Computed values

atomic zinc adsorbed on iridium (111) / r2SCAN+rVV10//rev-vdW-DF2 (remark: the same calculation in rev-vdW-DF2 missed its lab check on binding energies) / free energy of adsorption with harmonic vibrational contributions at 200 °C and 10 Pa: -1.28 eV / free energy of adsorption with harmonic vibrational contributions at 300 °C and 10 Pa: -1.07 eV / free energy of adsorption with harmonic vibrational contributions at 400 °C and 10 Pa: -0.87 eV
SiBr₂Cl₂ on Si-terminated h-MoSi₂(10-11) / r2SCAN+rVV10//rev-vdW-DF2 (remark: the same calculation in rev-vdW-DF2 missed its lab check on binding energies) / free energy of adsorption with harmonic vibrational contributions at 200 °C and 10 Pa: 0.79 eV / free energy of adsorption with harmonic vibrational contributions at 300 °C and 10 Pa: 1.05 eV / free energy of adsorption with harmonic vibrational contributions at 400 °C and 10 Pa: 1.30 eV